{"compound": "PtAuSn4", "space_group": "P4/mmm", "method": "GGA-PBEsol", "formation enthalpy [eV atom⁻¹]": -0.3}
{"compound": "Sc3Se", "space_group": "Cmcm", "method": "r²SCAN", "volume [Å³/atom]": 21}
{"compound": "Zr3SSe5", "space_group": "P3m1", "system": "at a pressure of 1 GPa", "method": "rVV10", "volume [Å³/atom]": 25}
{"compound": "Zr3TeSe5", "space_group": "P31m", "method": "rVV10", "volume [Å³/atom]": 27}
{"compound": "Ti2NbPd", "space_group": "Fm-3m", "method": "r²SCAN", "lattice parameter along the a axis [angstrom]": 6.348, "mass density [g/cm³]": 7.663, "nearest-neighbor distance averaged over all atoms [angstrom]": 2.749}
{"compound": "Rb2CdGeSe4", "space_group": "I-42m", "system": "on the lattice of K2CdGeSe4", "method": "B1WC", "calculated band gap Eg [eV]": 2.7}
{"compound": "MgLaSn", "space_group": "I4/mmm", "method": "r²SCAN", "wavenumber of the lowest-lying optical phonon at the Brillouin zone centre (negative if imaginary) [1/cm]": 65.49}
{"compound": "RhCu2", "space_group": "Fd-3m", "method": "optPBE-vdW", "density of electronic states g(E) within roughly 0.2 eV on either side of the Fermi level [states/eV per atom]": 1.123, "spin polarization near EF [%]": -52.40, "maximum site-projected spin moment [μ_B]": 0.507}